DFT results

Ag2NiSnS4 [Fmm2] by PBEsol → density of states within about 0.4 eV of the Fermi level 0.625 states/eV per atom, highest zone-centre vibration of the computed cell 317.4 cm⁻¹, largest spin moment on one atom 0.394 μB
WSiO4 [I41md], on the lattice of RuWO4 by r2SCAN → density of states within about 0.4 eV of the Fermi level 0.595 states/eV per atom